crystal & space group & theory & computed E_gap [eV] \\
\hline
CuNi & Fdd2 & LAK & 0.0 \\